cubic Na₃Sb (Fm-3m); r2SCAN+rVV10; volumetric mass density 3.09 g/cc; cohesion energy 2.09 eV/atom; vs experimental value: Na3Sb (hexagonal, P63/mmc): density 2.67 g/cm³ (calculated density)
(11-20)-oriented rhombohedral Cu₂MnN₂ surface (R-3m); DFT-r2SCAN; work function 5.95 eV
triclinic AlPO₄ (P-1); r2SCAN+rVV10; magnetization M 0.00 μB/atom
orthorhombic Rb₂GdScO₄ (Pbcn); r2SCAN+rVV10; volumetric mass density 5.70 g/cc; energy relative to the most stable decomposition products 19 meV per atom; cohesion energy 5.64 eV/atom
trigonal CsInSn₃Se₂S₆ (P-3m1); r2SCAN+rVV10; cell volume per atom 31.3 Å³/atom
TiGe3O8 (P21/c); DFT-r2SCAN; calculated Eg 2.24 eV
monoclinic Lu₄TaC₄ (C2/m); DFT-r2SCAN; calculated Eg 0.00 eV
Ga2(CN2)3 (R-3c); the study of doping limits (r2SCAN, against HSE06's band edges); n-type dopability limit below the conduction-band minimum (CBM) -0.10 eV
trigonal ThAg₂As₂ (P-3m1); DFT-r2SCAN; cell volume per atom 22.9 Å³/atom
tetragonal In₂₄GeBi₂₂Te (P4mm); r2SCAN+rVV10; magnetization M 0.00 μB/atom
orthorhombic Hf₂ZrGe₃ (Pnma); DFT-r2SCAN; formation energy -0.75 eV/atom
GeSi64 (P-43m), (100) surface; RPBE; E_ads(N) from RPBE -0.66 eV
(010)-oriented orthorhombic Li₄BaZn surface (Pmmm); RPBE; E_ads(N) from RPBE -1.11 eV
orthorhombic CsSi₂₇Sb₃ (Cmmm); DFT-r2SCAN; elongation of the Wulff polyhedron 1.06; flatness of the minimum-surface-energy crystal shape 4.66; Wulff area fraction of the main facet family 72 %; weighted surface energy of the Wulff shape 0.52 J/m²; formation energy of a 5-nanometer particle 0.113 eV/atom; ECS sphericity 0.62
tetragonal K₂LiCuTe₂ (P-4m2); HSE06+D3; formation energy -0.98 eV/atom
rhombohedral Li₈InO₆ (R-3); DFT-r2SCAN; formation energy -1.85 eV/atom